Simulation summary

Crystal, Symmetry, System, Theory, Signed HSE06+SOC energy gap of the underlying bands (negative = overlap) [eV]
FeAs2, Pnnm, -, r2SCAN's bands fitted to HSE06's (with spin-orbit coupling), 1.29
cubic ruthenium ditelluride, -, "temperature: 600, bands: hse06, doping: 21", r2SCAN's bands fitted to HSE06's (with spin-orbit coupling), 0.72
Zn2Ni3O8, C2/m, -, r2SCAN's bands fitted to HSE06's (with spin-orbit coupling), 2.32
tetragonal CdZnSb4, P4_1, "temperature: 600, bands: hse06, doping: 19", r2SCAN's bands fitted to HSE06's (with spin-orbit coupling), 1.13
cubic potassium antimonide, -, "temperature: 600, bands: hse06, doping: 21", r2SCAN's bands fitted to HSE06's (with spin-orbit coupling), 1.22
rhombohedral As4S3 (tetraarsenic trisulfide), R3m, "temperature: 600, bands: hse06, doping: 21", r2SCAN's bands fitted to HSE06's (with spin-orbit coupling), 2.61
rhombohedral KSbTe2, R-3m, "temperature: 600, bands: hse06, doping: 21", r2SCAN's bands fitted to HSE06's (with spin-orbit coupling), 1.03
hexagonal Mg2Ni3O8, P6_3mc, "temperature: 300, bands: hse06, doping: 19", r2SCAN's bands fitted to HSE06's (with spin-orbit coupling), 2.06
monoclinic Au2SbAsTe2, P2_1/c, "temperature: 600, bands: hse06, doping: 19", r2SCAN's bands fitted to HSE06's (with spin-orbit coupling), 0.53
orthorhombic Na3P (sodium phosphide), Pmmn, "temperature: 600, bands: hse06, doping: 21", r2SCAN's bands fitted to HSE06's (with spin-orbit coupling), 1.19
BiCuTe2, R3m, "temperature: 300, bands: hse06, doping: 20", r2SCAN's bands fitted to HSE06's (with spin-orbit coupling), 0.02
tetragonal CdAs2 (cadmium diarsenide), P4_12_12, "temperature: 300, bands: hse06, doping: 20", r2SCAN's bands fitted to HSE06's (with spin-orbit coupling), 1.51
rhombohedral Li3Hf3Ta2Co5Ge5, R3m, "temperature: 600, bands: hse06, doping: 21", r2SCAN's bands fitted to HSE06's (with spin-orbit coupling), 1.71